1. underdense amorphous InGaZnO4 of density 5.24 g/cm³, H atom (neighbours In at 1.85 Å (which has 4 O), In at 2.12 Å (5 O); nearest O at 2.62 and 2.64 Å) at interstitial H (charge -1; as H on metal; nearest metals In at 1.9 Å, In at 2.1 Å, Ga at 3.1 Å, Zn at 3.3 Å and Zn at 3.5 Å): LAK on r²SCAN geometries (remark: such values missed their lab check, which had only other elements; a learned potential made the glass; usually not the lowest form at this charge) ²H quadrupole coupling constant C_Q 0.059 MHz, EFG asymmetry parameter η 0.04
2. amorphous In-Zn oxide (In:Zn = 1:5), H atom (neighbours Zn at 1.71 Å (which has 3 O), In at 1.94 Å (4 O), Zn at 1.98 Å (3 O); nearest O at 2.66 and 2.69 Å; H at 2.12 Å) at an O vacancy holding two H (charge 0; as two H on metals; the missing O was bonded to 1 In and 3 Zn; nearest metals Zn at 2.0 Å, Zn at 2.1 Å, In at 2.4 Å, Zn at 2.6 Å and Zn at 2.6 Å): DFT (r2SCAN) (remark: such values missed their lab check, which had only other elements; a learned potential made the glass) ²H quadrupole coupling constant C_Q 0.052 MHz, EFG asymmetry parameter η 0.67
3. amorphous 1:3:6 indium-gallium-zinc oxide, H atom (neighbours Ga at 1.56 Å (which has 3 O); nearest O at 2.79 and 2.86 Å) at an O vacancy holding one H (charge +1; as H on metal; the missing O was bonded to 1 In, 1 Ga and 1 Zn; nearest metals Ga at 2.0 Å, Zn at 2.3 Å, In at 2.7 Å, Zn at 3.3 Å and Zn at 3.5 Å): DFT (r2SCAN) (remark: such values missed their lab check, which had only other elements; a learned potential made the glass; includes a lasting rearrangement of the glass) ²H quadrupole coupling constant C_Q 0.075 MHz, EFG asymmetry parameter η 0.02
4. amorphous In-Ga-Zn oxide (In:Ga:Zn = 5:1:3), H atom (neighbours In at 1.84 Å (which has 4 O), In at 1.89 Å (5 O); nearest O at 2.56 and 2.75 Å) at an O vacancy holding one H (charge -1; as H on metal; the missing O was bonded to 2 In, 1 Ga and 1 Zn; nearest metals In at 1.8 Å, In at 1.9 Å, In at 2.7 Å, In at 3.3 Å and Ga at 3.6 Å): DFT (r2SCAN) (remark: such values missed their lab check, which had only other elements; a learned potential made the glass; it may ionize in a larger cell; metals trap two of the electrons, and in HSE06 such forms are almost never as stable as charge +1) ²H quadrupole coupling constant C_Q 0.077 MHz, EFG asymmetry parameter η 0.09
5. amorphous In-Ga-Zn oxide (In:Ga:Zn = 5:1:6), H atom (neighbours Zn at 1.64 Å (which has 4 O), In at 1.85 Å (5 O), Zn at 2.09 Å (3 O); nearest O at 2.66 and 2.68 Å; H at 2.23 Å) at an O vacancy holding two H (charge 0; as two H on metals; the missing O was bonded to 1 In and 3 Zn; nearest metals Zn at 1.9 Å, Zn at 1.9 Å, In at 2.1 Å, Zn at 2.2 Å and In at 3.6 Å): LAK on r²SCAN geometries (remark: such values missed their lab check, which had only other elements; a learned potential made the glass) ²H quadrupole coupling constant C_Q 0.074 MHz, EFG asymmetry parameter η 0.46
6. amorphous 10:1:1 indium-gallium-zinc oxide, H atom (neighbours In at 1.84 Å (which has 5 O), In at 2.01 Å (3 O); nearest O at 2.69 and 2.73 Å) at an O vacancy holding two H (charge 0; as two H on metals; the missing O was bonded to 3 In; nearest metals In at 1.7 Å, In at 2.3 Å, In at 2.3 Å, In at 3.1 Å and In at 3.6 Å): DFT (r2SCAN) (remark: such values missed their lab check, which had only other elements; a learned potential made the glass) ²H quadrupole coupling constant C_Q 0.050 MHz, EFG asymmetry parameter η 0.37
7. amorphous In-Ga-Zn oxide (In:Ga:Zn = 1:3:2), H atom (neighbours In at 1.80 Å (which has 4 O), Zn at 2.19 Å (4 O); nearest O at 2.56 and 2.62 Å) at interstitial H (charge -1; as H on metal; nearest metals In at 1.8 Å, Zn at 2.2 Å, Zn at 2.9 Å, Zn at 2.9 Å and Ga at 3.1 Å): HSE06 on r²SCAN geometries (remark: such values missed their lab check, which had only other elements; a learned potential made the glass; usually not the lowest form at this charge; includes a lasting rearrangement of the glass) ²H quadrupole coupling constant C_Q 0.057 MHz, EFG asymmetry parameter η 0.04
8. non-crystalline Ga2O3, H atom (neighbours Ga at 1.54 Å (which has 3 O), Ga at 1.86 Å (4 O); nearest O at 2.27 and 2.43 Å) at interstitial H (charge -1; as H on metal; nearest metals Ga at 1.5 Å, Ga at 1.9 Å, Ga at 2.9 Å, Ga at 3.2 Å and Ga at 3.3 Å): DFT (r2SCAN) (remark: such values missed their lab check, which had only other elements; a learned potential made the glass; usually not the lowest form at this charge) ²H quadrupole coupling constant C_Q 0.096 MHz, EFG asymmetry parameter η 0.16
9. amorphous In-Ga-Zn oxide (In:Ga:Zn = 4:2:3), H atom (neighbours Ga at 1.56 Å (which has 3 O), Ga at 1.91 Å (3 O); nearest O at 2.48 and 2.50 Å; H at 2.08 Å) at an O vacancy holding two H (charge 0; as two H on metals; the missing O was bonded to 2 In and 2 Ga; nearest metals Ga at 1.7 Å, Ga at 2.2 Å, In at 2.4 Å, In at 2.4 Å and Zn at 3.6 Å): HSE06 on r²SCAN geometries (remark: such values missed their lab check, which had only other elements; a learned potential made the glass) ²H quadrupole coupling constant C_Q 0.086 MHz, EFG asymmetry parameter η 0.20
10. amorphous In-Zn mixed oxide with a molar In-to-Zn ratio of 1:3, H atom (of a hydroxyl; nearest O at 1.060 and 1.33 Å; its O has Zn at 1.95 Å (which has 4 O), In at 2.21 Å (6 O), In at 2.21 Å (5 O)) at interstitial H (charge -1; as a hydroxyl; nearest metals Zn at 2.2 Å, In at 2.4 Å, Zn at 2.5 Å, In at 2.6 Å and Zn at 2.6 Å): DFT (r2SCAN) (remark: such values missed their lab check, which had only other elements; a learned potential made the glass; it may ionize in a larger cell; metals trap two of the electrons, and in HSE06 such forms are almost never as stable as charge +1; includes a lasting rearrangement of the glass) ²H quadrupole coupling constant C_Q 0.093 MHz, EFG asymmetry parameter η 0.15
11. amorphous 4:1:1 indium-gallium-zinc oxide, H atom (of a hydroxyl; nearest O at 0.999 and 1.66 Å; its O has In at 2.07 Å (which has 5 O), In at 2.16 Å (6 O)) at interstitial H (charge +1; as a hydroxyl; nearest metals In at 2.7 Å, In at 2.8 Å, In at 2.9 Å, In at 3.0 Å and In at 3.1 Å): HSE06 on r²SCAN geometries (remark: such values missed their lab check, which had only other elements; a learned potential made the glass; includes a lasting rearrangement of the glass) ²H quadrupole coupling constant C_Q 0.197 MHz, EFG asymmetry parameter η 0.05
12. amorphous In-Ga-Zn oxide (In:Ga:Zn = 3:1:2), H atom (of a hydroxyl; nearest O at 0.981 and 1.80 Å; its O has In at 2.12 Å (which has 5 O), In at 2.14 Å (5 O)) at interstitial H (charge +1; as a hydroxyl; nearest metals In at 2.6 Å, In at 2.7 Å, In at 2.7 Å, Zn at 2.9 Å and Ga at 3.0 Å): HSE06 on r²SCAN geometries (remark: such values missed their lab check, which had only other elements; a learned potential made the glass; the structure isn't a minimum in HSE06) ²H quadrupole coupling constant C_Q 0.242 MHz, EFG asymmetry parameter η 0.08
13. amorphous 2:3:1 indium-gallium-zinc oxide, H atom (neighbours Ga at 1.62 Å (which has 3 O), In at 2.08 Å (5 O); nearest O at 2.61 and 2.65 Å) at an O vacancy holding one H (charge -1; as H on metal; the missing O was bonded to 2 In, 1 Ga and 1 Zn; nearest metals In at 1.5 Å, In at 1.8 Å, In at 2.6 Å, In at 2.8 Å and Ga at 3.4 Å): DFT (r2SCAN) (remark: such values missed their lab check, which had only other elements; a learned potential made the glass; metals trap two of the electrons, and in HSE06 such forms are almost never as stable as charge +1) ²H quadrupole coupling constant C_Q 0.078 MHz, EFG asymmetry parameter η 0.10
14. amorphous In-Ga-Zn oxide (In:Ga:Zn = 3:1:1), H atom (neighbours In at 1.86 Å (which has 5 O), In at 2.12 Å (5 O); nearest O at 2.46 and 2.62 Å) at interstitial H (charge -1; as H on metal; nearest metals In at 1.9 Å, In at 2.1 Å, In at 2.9 Å, In at 3.2 Å and In at 3.7 Å): HSE06 on r²SCAN geometries (remark: such values missed their lab check, which had only other elements; a learned potential made the glass; usually not the lowest form at this charge; includes a lasting rearrangement of the glass) ²H quadrupole coupling constant C_Q 0.034 MHz, EFG asymmetry parameter η 0.67
15. amorphous In-Zn mixed oxide with a molar In-to-Zn ratio of 1:2, H atom (neighbours Zn at 1.73 Å (which has 4 O), Zn at 1.75 Å (5 O), Zn at 1.77 Å (4 O); nearest O at 2.39 and 2.41 Å) at interstitial H (charge -1; as H on metal; nearest metals Zn at 1.7 Å, Zn at 1.7 Å, Zn at 1.8 Å, Zn at 2.8 Å and In at 3.2 Å): LAK on r²SCAN geometries (remark: such values missed their lab check, which had only other elements; a learned potential made the glass; it may ionize in a larger cell; usually not the lowest form at this charge) ²H quadrupole coupling constant C_Q -0.032 MHz, EFG asymmetry parameter η 0.65
16. amorphous In-Ga-Zn oxide (In:Ga:Zn = 1:1:2), H atom (of a hydroxyl; nearest O at 0.981 and 1.90 Å; its O has Ga at 1.95 Å (which has 4 O), Zn at 2.01 Å (4 O), In at 2.35 Å (5 O)) at interstitial H (charge +1; as a hydroxyl; nearest metals Ga at 2.5 Å, Zn at 2.6 Å, Zn at 2.6 Å, Ga at 2.7 Å and In at 2.7 Å): DFT (r2SCAN) (remark: such values missed their lab check, which had only other elements; a learned potential made the glass) ²H quadrupole coupling constant C_Q 0.243 MHz, EFG asymmetry parameter η 0.04